Computed values

Calculations on an In atom (bonded to 5 O; 3.21 Å from the defect) at interstitial H (charge +1; as a hydroxyl; nearest metals Ga at 2.5 Å, Ga at 2.5 Å, Zn at 2.6 Å, In at 2.9 Å and In at 3.2 Å) in amorphous InGaZnO4 of low density (4.75 g/cm³) with LAK on r2SCAN geometries (remark: such values missed their lab check, which had only other elements; a learned potential made the glass; the structure isn't a minimum in HSE06) yield a C_Q(¹¹⁵In) of 126 MHz.

Calculations on an In atom (bonded to 5 O; 2.50 Å from the defect) at interstitial H (charge +1; as a hydroxyl; nearest metals In at 2.5 Å, Ga at 2.7 Å, In at 2.7 Å, In at 2.9 Å and Ga at 2.9 Å) in In-Ga-Zn oxide (amorphous, 2:1:2 metal atomic ratio) with LAK on r2SCAN geometries (remark: such values missed their lab check, which had only other elements; a learned potential made the glass) yield a C_Q(¹¹⁵In) of -301 MHz.